Simulation summary

the reaction Ti(NH)F4* → Ti(NH)F3* + F* on N/Ti-terminated TiN(100) by harmonic transition-state theory on optB88-vdW//rev-vdW-DF2 (remark: the same calculation in rev-vdW-DF2 missed its lab check on barriers) => log10 of the forward rate constant in s⁻¹ (200 °C) 0.1, log10 of the forward rate constant in s⁻¹ (300 °C) 2.4, log10 of the forward rate constant in s⁻¹ (400 °C) 3.9, log10 of the backward rate constant in s⁻¹ (300 °C, per site at unit coverages) 2.4
c-BAs, S-for-As substitution, net charge +1 e by HSE06 => on-site force constant of S (in any direction) 16.2 eV/Å²